formula & method & remark & result \\
\hline
isolated Ir adatom on graphene & transition-state theory on rev-vdW-DF2 with r2SCAN+rVV10's prefactor & the same calculation in r2SCAN+rVV10 missed its lab check on barriers; only a scale, as the barrier is under 3 kT & rate per path of hopping in the easiest direction (25 °C) 3e+11 s⁻¹; rate per path of hopping in the easiest direction (100 °C) 4.1e+11 s⁻¹; rate per path of hopping in the easiest direction (250 °C) 5.6e+11 s⁻¹; rate per path of hopping in the easiest direction (400 °C) 6.8e+11 s⁻¹ \\
Cu self-adatom on Cu(100) with 25 at.% Sn in the outermost layer & transition-state theory on RPBE with r2SCAN+rVV10's prefactor & not checked against measurements; the adatom is partly embedded, or the surface buckles under it; the added element's arrangement is assumed & rate per path of hopping in the easiest direction (25 °C) 490000 s⁻¹; rate per path of hopping in the easiest direction (100 °C) 1.3e+07 s⁻¹; rate per path of hopping in the easiest direction (250 °C) 5.6e+08 s⁻¹; rate per path of hopping in the easiest direction (400 °C) 4.4e+09 s⁻¹ \\
a single Ru adatom on Ta(110) under 3% of biaxial tension & transition-state theory on PBEsol with r2SCAN+rVV10's prefactor & not checked against measurements & rate per path of hopping in the easiest direction (25 °C) 0.33 s⁻¹; rate per path of hopping in the easiest direction (100 °C) 120 s⁻¹; rate per path of hopping in the easiest direction (250 °C) 91000 s⁻¹; rate per path of hopping in the easiest direction (400 °C) 3.7e+06 s⁻¹ \\
single Mo adatom on the Ru_0.75Al_0.25 top layer of Ru(0001) & transition-state theory on PBEsol & not checked against measurements; the added element's arrangement is assumed & rate per path of hopping in the easiest direction (25 °C) 2.8e-12 s⁻¹; rate per path of hopping in the easiest direction (100 °C) 1.9e-07 s⁻¹; rate per path of hopping in the easiest direction (250 °C) 0.064 s⁻¹; rate per path of hopping in the easiest direction (400 °C) 73 s⁻¹ \\
lone Cu ad-atom directly on GaAs(110), with no layer in between & transition-state theory on r2SCAN+rVV10 & this method missed its lab check on barriers; the adatom is metastable, as it's lower once it enters or rearranges the surface; only a scale, as the barrier is under 3 kT & rate per path of hopping in the easiest direction (250 °C) 1.5e+11 s⁻¹; rate per path of hopping in the easiest direction (400 °C) 2.8e+11 s⁻¹ \\
a single Ru adatom on one layer of pseudomorphic Pt on Ir(111) & transition-state theory on RPBE with r2SCAN+rVV10's prefactor & not checked against measurements; the added element's arrangement is assumed; only a scale, as the barrier is under 3 kT & rate per path of hopping in the easiest direction (400 °C) 1.3e+11 s⁻¹ \\
Mg/Mo(110) (single adatom) & transition-state theory on RPBE with r2SCAN+rVV10's prefactor & the same calculation in r2SCAN+rVV10 missed its lab check on barriers; only a scale, as the barrier is under 3 kT & rate per path of hopping in the easiest direction (400 °C) 1.4e+11 s⁻¹ \\
a single Ir adatom on two layers of pseudomorphic Ir on Rh(111) & transition-state theory on RPBE with PBEsol's prefactor & not checked against measurements; functionals disagree on its spin; the added element's arrangement is assumed & rate per path of hopping in the easiest direction (25 °C) 1e+07 s⁻¹; rate per path of hopping in the easiest direction (100 °C) 1.2e+08 s⁻¹; rate per path of hopping in the easiest direction (250 °C) 2e+09 s⁻¹; rate per path of hopping in the easiest direction (400 °C) 9.3e+09 s⁻¹ \\
single Ru adatom on monolayer h-BN & transition-state theory on r2SCAN+rVV10 & this method missed its lab check on barriers & rate per path of hopping in the easiest direction (25 °C) 5.2e+06 s⁻¹; rate per path of hopping in the easiest direction (100 °C) 7.6e+07 s⁻¹; rate per path of hopping in the easiest direction (250 °C) 1.6e+09 s⁻¹; rate per path of hopping in the easiest direction (400 °C) 8.7e+09 s⁻¹ \\
a single Mo adatom on W(110) with Si in a quarter of its top layer & transition-state theory on r2SCAN+rVV10 & not checked against measurements; the added element's arrangement is assumed & rate per path of hopping in the easiest direction (25 °C) 1.2e-08 s⁻¹; rate per path of hopping in the easiest direction (100 °C) 0.00017 s⁻¹; rate per path of hopping in the easiest direction (250 °C) 8.6 s⁻¹; rate per path of hopping in the easiest direction (400 °C) 3500 s⁻¹ \\
lone ruthenium adatom on a pseudomorphic Ni monolayer film on Co(0001) & transition-state theory on RPBE & not checked against measurements; the added element's arrangement is assumed; only a scale, as the barrier is under 3 kT & rate per path of hopping in the easiest direction (250 °C) 1.6e+11 s⁻¹; rate per path of hopping in the easiest direction (400 °C) 2.9e+11 s⁻¹ \\
single Ni adatom on monolayer MoS2 under 1.5% of biaxial tension & transition-state theory on PBEsol with r2SCAN+rVV10's prefactor & the same calculation in r2SCAN+rVV10 missed its lab check on barriers & rate per path of hopping in the easiest direction (25 °C) 0.011 s⁻¹; rate per path of hopping in the easiest direction (100 °C) 9.4 s⁻¹; rate per path of hopping in the easiest direction (250 °C) 22000 s⁻¹; rate per path of hopping in the easiest direction (400 °C) 1.6e+06 s⁻¹ \\
a single Cu adatom on Au(111) & transition-state theory on PBEsol with r2SCAN+rVV10's prefactor & the same calculation in r2SCAN+rVV10 missed its lab check on barriers; only a scale, as the barrier is under 3 kT & rate per path of hopping in the easiest direction (400 °C) 2.5e+11 s⁻¹ \\
a single Ni adatom on Si(100)-(2×1), with one H on each dimer atom & transition-state theory on rev-vdW-DF2 with r2SCAN+rVV10's prefactor & the same calculation in r2SCAN+rVV10 missed its lab check on barriers; the adatom is metastable, as it's lower once it enters or rearranges the surface; it lies within the top layers, so is no ordinary adatom & rate per path of hopping in the easiest direction (25 °C) 1.5e-08 s⁻¹; rate per path of hopping in the easiest direction (100 °C) 0.00025 s⁻¹; rate per path of hopping in the easiest direction (250 °C) 16 s⁻¹; rate per path of hopping in the easiest direction (400 °C) 7100 s⁻¹ \\
lone Mn ad-atom directly on AlN(10-10), with no layer in between & transition-state theory on rev-vdW-DF2 with r2SCAN+rVV10's prefactor & the same calculation in r2SCAN+rVV10 missed its lab check on barriers; the search for paths was incomplete; a saddle lies slightly off the traced path & rate per path of hopping in the easiest direction (25 °C) 6.8e+06 s⁻¹; rate per path of hopping in the easiest direction (100 °C) 9e+07 s⁻¹; rate per path of hopping in the easiest direction (250 °C) 1.7e+09 s⁻¹; rate per path of hopping in the easiest direction (400 °C) 8.8e+09 s⁻¹ \\
lone Mo ad-atom directly on MgO(100), with no layer in between & transition-state theory on HSE06//r2SCAN+rVV10 with r2SCAN+rVV10's prefactor & the same calculation in r2SCAN+rVV10 missed its lab check on barriers; only a scale, as the barrier is under 3 kT & rate per path of hopping in the easiest direction (400 °C) 6.9e+10 s⁻¹ \\